Calculated properties

According to DFT (r2SCAN), Rh2Si (Pnma) (Co2Si-type, b < a < c, uniaxial tension along [001], all other stress components relaxed) has a bond distance r_Rh–Si (bond with the largest elongation, ε_tensile = 0%) of 2.471 Å, a bond distance r_Rh–Si (bond with the largest elongation, ε_tensile = 1%) of 2.493 Å, a bond distance r_Rh–Si (bond with the largest elongation, ε_tensile = 2.5%) of 2.526 Å, a bond distance r_Rh–Si (bond with the largest elongation, ε_tensile = 5%) of 2.587 Å, a bond distance r_Rh–Si (bond with the largest elongation, ε_tensile = 7.5%) of 2.661 Å and a bond distance r_Rh–Si (bond with the largest elongation, ε_tensile = 10%) of 2.761 Å.